DFT results

Crystal & Symmetry & Case & Functional & Remark & Result \\
\hline
hexagonal NaICl$_2$ & P6$_3$/mmc & - & PBEsol+D3(BJ) & without LO-TO splitting & highest Γ-point phonon frequency 304 cm^-1 \\
rhombohedral ZrSn$_5$N$_8$ & R$\bar{3}$m & - & DFT (LDA) & - & V/N 12.9 Å³/atom \\
monoclinic Fe$_6$Co$_4$NiPt & C2/m & - & DFT-PBEsol & - & net magnetic moment μ 2.02 μB per atom \\
monoclinic FrAu$_2$CuSe$_2$ & C2/m & under uniaxial strain of +1% in the [010] direction & DFT-PBEsol & doubtful & ε$_s$ 8.8 \\
cubic PdCu$_4$Sb & F$\bar{4}$3m & - & WC & - & formation energy per atom -0.03 eV/atom \\
KNaCu2TeSe & C2/m & - & DFT-HSE06 & - & V/N 24.5 Å³/atom \\
AlNbPt2 & P4/mmm & - & DFT-r2SCAN & - & V/N 15.2 Å³/atom \\
tetragonal Rb$_2$In$_2$PbSn & P4mm & +5.4% shear, axes [001] and [110] & MACE-MPA-0 (machine-learned potential) & - & lowest zone-center optical phonon frequency (negative if imaginary) 41.38 cm^-1 \\
cubic TiRuAl$_2$ & F$\bar{4}$3m & - & DFT-r2SCAN & - & K$_0$ 175 GPa \\
W4Mo3 & R3m & - & EAM (force field) & without LO-TO splitting & highest Γ-point phonon frequency 246 cm^-1 \\
orthorhombic TiPt$_2$ & Cmcm & - & OFR2 & doubtful: it includes the strain energy of another functional's geometry & formation energy per atom -0.89 eV/atom \\
hexagonal LaIrCu & P$\bar{6}$m2 & - & DFT-r2SCAN & - & electronic density of states near the Fermi level (within about 0.2 eV) 0.672 states/eV per atom; ⟨v$_F$⟩ 3.464 10⁵ m/s; polarization-averaged intraband plasma energy 3.569 eV; intraband plasma frequency ω$_p$ (E ∥ ab) 3.832 eV; Drude plasma energy ħω_p along the c axis 2.975 eV; direction-averaged ρλ 16.42 10⁻¹⁶ Ω m² \\